Calculated properties

Calculations on Rb6H5Cl [C2/m] with r2SCAN+rVV10 yield a shortest Rb–H distance of 2.89 Å and a shortest Rb–Cl distance of 3.18 Å. Calculations on Ba$_2$CaPt [#52] with r2SCAN meta-GGA yield a shortest Ca–Pt distance of 2.87 Å and a shortest Ba–Pt distance of 3.08 Å. Calculations on SrDySi$_4$N$_7$ [#186] with r2SCAN meta-GGA yield a shortest Si–N distance of 1.70 Å, a shortest Dy–N distance of 2.31 Å and a shortest Sr–N distance of 2.93 Å. Calculations on Pd$_4$Au$_3$Zn [#139] with r2SCAN meta-GGA yield a shortest Pd–Au distance of 2.72 Å and a shortest Pd–Zn distance of 2.72 Å.